| compound | case | functional | remark | Arrhenius activation energy for reaction from the adsorbed state (250 °C) [eV] | log10 of the rate constant from the adsorbed state in s⁻¹ at 250 °C | common logarithm of the rate coefficient for the reverse process (per second) at 250 °C | log10 γ (γ = reaction probability per collision) at 250 °C |
|---|---|---|---|---|---|---|---|
| silicon (100) surface, 2×1 dimer reconstruction, with one chlorine atom on each dimer atom | reaction Cl* + SiH4 → H* + SiH3Cl, 1.18 nm² cell, gas at 10 Pa | transition-state theory on rev-vdW-DF2//r2SCAN+rVV10 | this method missed its lab check on sticking probabilities | 1.48 | -3.8 | 0.6 | -16.6 |